tetragonal ScGe₂NbO₈ (I4̄m2) was studied in DFT-LDA, where its electron effective mass equals 1.48 m_0.